Computed values

* SnSi$_5$C$_6$ in R3, -1.5% uniaxial strain along [1-100]: GFN1-xTB (tight binding) V/N 11 Å3/atom
* Cs$_2$AgSbBr$_6$ (cesium silver antimony bromide) in P4/mmm, P4/mmm order with 33% unlike pairs: GGA-PBEsol density of states within about 0.4 eV of the Fermi energy 0.114 states/eV per atom, total energy with respect to the Fm$\bar{3}$m-ordered phase 41.36 meV per atom
* Ga$_4$Al$_2$P$_3$As$_3$ in Cm, +3% uniaxial strain along [010]: GGA-PBE maximum first-shell bond length around gallium 2.493 Å, mean ε$_{trans}$ -0.665 %
* InGaAl2N4 in P3m1, trigonal, +1% isotropic strain within the (11-20) plane: HSE06@PBE calculated lowest direct band-gap energy E$_{dir}$ 1.935 eV